Computed values

At the rev-vdW-DF2 level, Pt2BiSb (platinum bismuth antimonide) in P-6m2, no. 187 shows a formation energy of -0.29 eV per atom.